bare (110) face of RuAl, C atom (bonded to H, 2 C and Ru, and to Ru of the surface) of intact adsorbed Ru(EtCp)2, surface coverage 1.00 nm⁻²; PBEsol ΔSCF on r2SCAN+rVV10 geometries (remark: its lab check passed, but had no case like this; partly dissociated, with a bond stretched by over 18%; at best metastable, as a reacted form is lower); binding energy of the C 1s photoemission line (zero at the Fermi level, calibrated using one measured line): 284.89 eV
α-cristobalite SiO2(101) surface with 4.9 single silanol groups per nm², C atom (in C5H15N2Si; bonded to 3 H and Si) of the adsorbed product of the step O-H* + SiMe2(NMe2)2 → O-SiMe(NMe2)2* + CH4, surface coverage 0.61 nm⁻²; r2SCAN ΔSCF on r2SCAN+rVV10 geometries (remark: its lab check passed, but had no case like this; the product may have lower forms); C 1s core-level binding energy (CLBE, from the surface's pre-adsorption vacuum level, aligned to one measured peak): 289.81 eV
bare (0001) β-Si3N4, C atom (bonded to 3 H, and to Si of the surface) of intact adsorbed InMe3, surface coverage 0.67 nm⁻²; HSE06 ΔSCF on r2SCAN+rVV10 geometries (remark: its lab check passed, but had no case like this; the surface is metastable, as it has a lower form; partly dissociated, with a bond stretched by over 18%; at best metastable, as a reacted form is lower); C 1s core-level binding energy (CLBE, from the surface's pre-adsorption vacuum level, aligned to one measured peak): 289.71 eV
(2×2)-O/Ru(0001) (0.25 ML, hcp hollow), C atom (bonded to 3 C) of intact adsorbed Pt(MeCp)Me3, surface coverage 0.99 nm⁻²; RPBE ΔSCF on r2SCAN+rVV10 geometries (remark: its lab check passed, but had no case like this; partly dissociated, with a bond stretched by over 18%); binding energy of the C 1s photoemission line (zero at the Fermi level, calibrated using one measured line): 283.68 eV
hydroxylated (001) face of monoclinic-phase HfO2 bearing 7.6 bridging OH groups per square nanometer, C atom (in C5H7O2; bonded to H and 2 C) of reacted acetylacetone (enol) (split into C5H7O2 (on Hf) and H (on O)), surface coverage 0.95 nm⁻²; PBEsol ΔSCF on r2SCAN+rVV10 geometries (remark: its lab check passed, but had no case like this; other products may be lower); C 1s core-level binding energy (CLBE, from the surface's pre-adsorption vacuum level, aligned to one measured peak): 289.13 eV
clean Ir(111) surface, C atom (in C2H5Zn; bonded to 3 H and C) of reacted ZnEt2 (split into C2H5Zn (on Ir) and C2H5 (on Ir)), surface coverage 0.98 nm⁻²; RPBE ΔSCF on r2SCAN+rVV10 geometries (remark: its lab check passed, but had no case like this; other products may be lower); binding energy of the C 1s photoemission line (zero at the Fermi level, calibrated using one measured line): 283.82 eV
pristine (0001) facet of α-phase Al2O3, C atom (in C6H18N3Zr; bonded to 3 H and N; C-N 1.45 Å) of reacted ZrCp(NMe2)3 (split into C6H18N3Zr (on Al and O) and C5H5 (on Al)), surface coverage 0.73 nm⁻²; PBEsol ΔSCF on r2SCAN+rVV10 geometries (remark: its lab check passed, but had no case like this; other products may be lower); C 1s core-level binding energy (CLBE, from the surface's pre-adsorption vacuum level, aligned to one measured peak): 290.04 eV
H-terminated Si(100)-(2×1) (one H per dimer atom), C atom (bonded to 2 H, and to 2 Si of the surface) of intact adsorbed CH2, surface coverage 0.85 nm⁻²; HSE06 ΔSCF on r2SCAN+rVV10 geometries (remark: at best metastable, as a reacted form is lower; a bond of the surface opens); C 1s core-level binding energy (CLBE, from the surface's pre-adsorption vacuum level, aligned to one measured peak): 287.50 eV
clean NiSi(010) (Pnma setting, b the shortest axis), C atom (in C5CrO5; bonded to O and Cr, and to Ni of the surface) of reacted Cr(CO)6 (split into C5CrO5 (on Ni and Si) and CO (on Ni)), surface coverage 0.89 nm⁻²; r2SCAN ΔSCF on r2SCAN+rVV10 geometries (remark: its lab check passed, but had no case like this; the thin slab distorts; the surface is metastable, as it has a lower form; other products may be lower); binding energy of the C 1s photoemission line (zero at the Fermi level, calibrated using one measured line): 285.85 eV
bare (10-10) face of AlN, C atom (bonded to 3 H and Al) of intact adsorbed AlMe2Cl, surface coverage 1.08 nm⁻²; HSE06 ΔSCF on r2SCAN+rVV10 geometries (remark: its lab check passed, but had no case like this; at best metastable, as a reacted form is lower); C 1s core-level binding energy (CLBE, from the surface's pre-adsorption vacuum level, aligned to one measured peak): 288.76 eV
bare CoSi2(111), ending in a Si-Co-Si trilayer, C atom (bonded to 3 H and C) of intact adsorbed BuSH, coverage 0.91 per nm²; RPBE ΔSCF on r2SCAN+rVV10 geometries (remark: its lab check passed, but had no case like this; the hole is probably overscreened in this small cell); binding energy of the C 1s photoemission line (zero at the Fermi level, calibrated using one measured line): 284.96 eV
gaseous (di-sec-butylamino)silane (SiH3(NsBu2)), C atom (bonded to 2 H and 2 C; one of 2 alike), single molecule in vacuum; PBEsol ΔSCF on r2SCAN+rVV10 geometries; vacuum-referenced C 1s core-level binding energy calibrated against one experimental peak: 290.32 eV; C 1s binding energy shift relative to C bonded to 4 H in gas-phase CH4: -0.52 eV
a-InGaZnO4 with OH coverage of 6.9 nm⁻², C atom (in C3H9Si; bonded to 3 H and Si; one of 3 alike) of reacted SiMe3Cl (split into C3H9Si (on O) and Cl (on In)), surface coverage 0.86 nm⁻²; HSE06 ΔSCF on r2SCAN+rVV10 geometries (remark: its lab check passed, but had no case like this; one small patch, and a learned potential made the glass; the surface is metastable, as it has a lower form; other products may be lower); C 1s core-level binding energy (CLBE, from the surface's pre-adsorption vacuum level, aligned to one measured peak): 289.47 eV
Mo(110) with half a monolayer of O adsorbed at three-fold hollows in a (2×1) pattern, C atom (bonded to H, O and C, and to 2 Mo of the surface) of intact adsorbed butanal, surface coverage 0.89 nm⁻²; RPBE ΔSCF on r2SCAN+rVV10 geometries (remark: its lab check passed, but had no case like this); binding energy of the C 1s photoemission line (zero at the Fermi level, calibrated using one measured line): 284.89 eV
gaseous triethoxyphosphine (P(OEt)3), C atom (bonded to 3 H and C; one of 3 alike), single molecule in vacuum; HSE06 ΔSCF on r2SCAN+rVV10 geometries; vacuum-referenced C 1s core-level binding energy calibrated against one experimental peak: 290.67 eV; C 1s binding energy shift relative to C bonded to 4 H in gas-phase CH4: -0.17 eV